First-principles data

| Compound | Symmetry | Theory | Result |
|---|---|---|---|
| Zr3Rh4Ge4 | Immm | r2SCAN | average Bader volume of Zr 14.2 Å3; average Bader volume of Rh 17.9 Å3; average Bader volume of Ge 16.8 Å3 |
| intermetallic NiPtZn$_{6}$ | Fmmm, #69 | r2SCAN | average Bader volume of Ni 12.6 Å3; average Bader volume of Pt 19.4 Å3; average Bader volume of Zn 12.6 Å3 |
| Cs$_{2}$Co$_{2}$PdSe$_{4}$ (cesium cobalt palladium selenide) | Fmmm, #69 | r2SCAN+rVV10 | average Bader volume of Cs 35.7 Å3; average Bader volume of Co 14.8 Å3; average Bader volume of Pd 21.0 Å3; average Bader volume of Se 29.9 Å3 |
| CrSe$_{3}$ (chromium selenide) | P2$_{1}$/c, #14 | r2SCAN+rVV10 | average Bader volume of Cr 10.5 Å3; average Bader volume of Se 26.1 Å3 |
| Fe$_{2}$PaVO$_{8}$ (iron protactinium vanadium oxide) | I$\bar{4}$m2, #119 | r2SCAN+U | average Bader volume of Fe 9.7 Å3; average Bader volume of Pa 14.8 Å3; average Bader volume of V 6.7 Å3; average Bader volume of O 12.9 Å3 |
| CaCo$_{3}$Si$_{4}$O$_{12}$ | P1, #1 | r2SCAN+U | average Bader volume of Ca 11.2 Å3; average Bader volume of Co 9.7 Å3; average Bader volume of Si 2.8 Å3; average Bader volume of O 14.0 Å3 |
| CdFe$_{3}$(CO$_{3}$)$_{4}$ | P1, #1 | r2SCAN+U | average Bader volume of Cd 14.8 Å3; average Bader volume of Fe 9.8 Å3; average Bader volume of C 2.9 Å3; average Bader volume of O 12.9 Å3 |
| FeP$_{3}$O$_{9}$ | P2$_{1}$2$_{1}$2$_{1}$, #19 | r2SCAN+U | average Bader volume of Fe 7.5 Å3; average Bader volume of P 2.8 Å3; average Bader volume of O 15.2 Å3 |
| intermetallic Li$_{2}$Sr$_{3}$Tl | P$\bar{3}$m1, #164 | r2SCAN | average Bader volume of Li 5.4 Å3; average Bader volume of Sr 27.7 Å3; average Bader volume of Tl 83.0 Å3 |
| Au$_{2}$SbSe | Cm, #8 | r2SCAN | average Bader volume of Au 23.3 Å3; average Bader volume of Sb 24.8 Å3; average Bader volume of Se 25.5 Å3 |
| Ti$_{2}$I$_{3}$Cl | Pmn2$_{1}$, #31 | r2SCAN+U+rVV10 | average Bader volume of Ti 13.4 Å3; average Bader volume of I 44.6 Å3; average Bader volume of Cl 32.5 Å3 |
| Mg3Au2Ga3 | Cmcm | r2SCAN | average Bader volume of Mg 6.8 Å3; average Bader volume of Au 31.1 Å3; average Bader volume of Ga 22.4 Å3 |